DFT results

Within LDA, monoclinic (P21/c) Hf0.5Zr0.5O2 with Ti on 12.5% of the cation sites (clamped to the polar phase's (111) plane at -2% biaxial strain, in its own lowest orientation, one quasi-random Hf14Zr14Ti4O64 cell) (remark: not checked against measurements; the monoclinic phase is strongly distorted) is found to have a min(apc, bpc, cpc) of 4.969 angstrom, an intermediate pseudocubic lattice parameter of 5.072 angstrom and a longest pseudocubic lattice parameter of 5.272 angstrom.